With r2SCAN meta-GGA, we obtain for KScSe2 (R-3m) a lattice constant a of 3.995 Å, a lattice constant c of 22.67 Å, a density of 3.848 g/cm³, a mean distance to the nearest neighbour of 2.870 Å and a mean distance from Se to its 3 nearest neighbours of 2.741 Å.
With rev-vdW-DF2, we obtain for Lu2PdAg (P4/mmm) a density of states within about 0.2 eV of the Fermi level of 0.653 states/eV per atom.
Calculations on ZnHfS2O (Cc) with MACE-MPA-0 (machine-learned potential) yield a shear modulus (Hill average) of 35.35 GPa, a Young's modulus (Hill average) of 94.79 GPa, a highest zone-centre vibration of the computed cell of 635.8 cm⁻¹, a Poisson's ratio (Hill average) of 0.341, a longitudinal speed of sound in a polycrystal of 4.890 km/s and a transverse speed of sound in a polycrystal of 2.403 km/s.
With SCAN, we obtain for MgRuAl (Pmmm) a volume of 18.0 Å³/atom.
Calculations on ordered Cd0.5Hg0.5Se0.5Te0.5 (I212121) with PET-MAD-S 1.6+D3(BJ) (machine-learned potential) yield a shear modulus (Hill average) of 12.42 GPa, a Young's modulus (Hill average) of 34.06 GPa, a Poisson's ratio (Hill average) of 0.371, a longitudinal speed of sound in a polycrystal of 2.987 km/s, a transverse speed of sound in a polycrystal of 1.351 km/s and an elastic Debye temperature of 143.3 K.
Calculations on YAlF6 (Fm-3m) (at the lattice parameters of YGaF6) with HSE06 hybrid DFT yield a computed smallest direct gap of 9.301 eV.
Calculations on palmierite-type Ba3Nb2O8 (R-3m) (-0.8% biaxial strain parallel to (0001)) with HSE06 hybrid DFT yield a computed band gap of 6.16 eV.
With DFT (PBEsol), we obtain for Cu2MnSnOSe3 (Cm) a formation energy of -0.39 eV/atom.
With PET-OMat-S (machine-learned potential), we obtain for Y2CuAl (Fm-3m) (remark: without LO-TO splitting) a highest zone-center phonon frequency of 240 cm-1.
With r2SCAN meta-GGA, we obtain for FePt3B2 (Fmm2) (at the lattice parameters of FeNi3B2) a net magnetic moment of 0.34 μB/atom.
With r2SCAN meta-GGA, we obtain for Ag2CdZrS4 (I-42m) a hole mass (harmonic mean over directions) of 1.524 m_e.
Calculations on PbB2SnO6 (R-3) ([0001] axis strained by +3%, remaining dimensions unchanged) with r2SCAN meta-GGA yield a static dielectric constant of 16.4.
With HSE06+D3(BJ), we obtain for ordered WS1.5Te0.5 (P3m1) ([11-20] axis strained by +2%, remaining dimensions unchanged) a computed band gap of 0.63 eV.
With r2SCAN meta-GGA, we obtain for TaRh2 (P-1) a volume of 15.0 Å³/atom.
Calculations on HfWSe4 (C2/m) with r²SCAN+rVV10 yield a density of states within about 0.2 eV of the Fermi level of 0.524 states/eV per atom.
Calculations on YFe2GeSi (I4mm) (+1.5% biaxial (001) strain at constant perpendicular cell length) with HSE06 hybrid DFT (remark: doubtful: the cells may be in different spin or electronic states, so their differences needn't come from the stated change) yield a largest spin moment on one atom of 2.953 μB, an energy relative to the unstrained cell of -263.2 meV/atom and a mean in-plane stress, positive in tension of 0.266 GPa.